Simulation summary

crystal, case, functional, remark, result
MoSSe (Se-Mo-S upward) atop MoSSe (S-Mo-Se upward) in the stacking halfway from AbA BcB to AbA CaC, "under -4% biaxial strain, stacking listed bottom to top, anions in uppercase", DFT (LDA), not checked against measurements, relative energy with respect to AbA BcB stacking 13.52 meV per unit cell; vertical distance between the nearest atomic planes of adjacent layers 3.323 Å
bilayer of H-MoSeTe (Se-Mo-Te from the bottom) on H-MoSeTe (Te-Mo-Se from the bottom) with its upper layer shifted 5/12 of the cell's long diagonal from AbA AbA stacking, "sites lettered from the bottom, anions in capitals, AbA BcB is at 1/3", r²SCAN+rVV10, not checked against measurements, "relative energy with respect to AbA BcB stacking 10.42 meV per unit cell; vertical distance between the nearest atomic planes of adjacent layers 3.229 Å; out-of-plane potential difference (top minus bottom, in vacuum) -43.2 mV"